Simulation summary

With DD-r2SCANH, we obtain for AlClSe (Pmmn) (at 0.5 GPa) a calculated direct band gap of 2.950 eV.

With DFT-r2SCAN, we obtain for RhSn₂ (Pnma) (under +3.6% shear between [001] and [100]) a nearest-neighbor distance averaged over all atoms of 2.732 angstrom, a minimum first-shell coordination distance d_min of Sn of 2.710 angstrom and a largest Sn–ligand distance in the first coordination shell of 3.613 angstrom.

With r2SCAN+rVV10, we obtain for BrISn (Pnma) a bulk modulus K of 15 GPa.

Calculations on Ba₃Bi₂MnO₉ (P3̄m1) with DFT-PBEsol yield a V/N of 14.6 A^3/atom.

Calculations on Cs4Ca2Cl4IBr3 (Amm2) with DFT (LDA) (remark: doubtful) yield a hole effective mass mh* harmonically averaged over directions of 1.691 m₀.

Calculations on beta-cristobalite silicon dioxide (Fd3̄m) (under uniaxial strain of +4.5% in the [111] direction, other dimensions fixed) with DFT-r2SCAN yield a nearest-neighbor distance averaged over all atoms of 1.625 angstrom, a minimum first-shell coordination distance d_min of O of 1.621 angstrom and a largest O–ligand distance in the first coordination shell of 1.646 angstrom.

With OFR2, we obtain for Ba₂CuH₆ (I4/mmm) a formation energy from the elements of -0.39 eV per atom.

With DFT-PBEsol, we obtain for CuF₆Ge (P1̄) a formation energy from the elements of -2.08 eV per atom.